{"formula": "the reaction Al(N(CH3)3)* → Al* + N(CH3)3* on Al-terminated Ni2Al3(10-11)", "xc": "optB88-vdW//rev-vdW-DF2", "remark": "the same calculation in rev-vdW-DF2 missed its lab check", "activation energy from the adsorbed reactant [eV]": 0.65}
{"formula": "elementary step (CH3)3CNH2* + * → CH3C(CH2)(CH3)NH2* + H* on Pt(111)", "xc": "optB88-vdW//rev-vdW-DF2", "remark": "the same calculation in rev-vdW-DF2 missed its lab check", "activation energy from the adsorbed reactant [eV]": 0.96, "TS energy vs. gas-phase reactant [eV]": -0.65}